{"compound": "monoclinic B4C (boron carbide)", "space_group": "Cm", "system": "point defect F_{C}, at the 2a Wyckoff position with 4 B nearest neighbours, average distance 1.56 Å", "method": "r²SCAN with HSE06 band edges", "remark": "a further charge may be stable", "lower limit of the stable charge states [e]": -1}